Calculations on Sn segregated to the coincidence interface between Cu(001) and TiN(001) (one impurity atom per 0.83 nm², near-coincidence match of 13:9 surface cells, in-plane rotation 33.7°, misfit accommodated by straining TiN 1.5% and 1.5%) with r2SCAN meta-GGA (remark: not checked against measurements; an idealized interface, with no sites tried inside the TiN) yield an E_seg^FS, solute from a bulk substitutional site in Cu to the Cu fracture surface (negative = binding) of -1.66 eV.
With r2SCAN meta-GGA, we obtain for Pd at the Σ7(111) twist GB in fcc Cu (solute concentration at the boundary of 1 atom/1.16 nm²) (remark: not checked against measurements) an energy change on moving the solute from a substitutional site in bulk Cu to its most stable site on either fracture surface of -0.20 eV.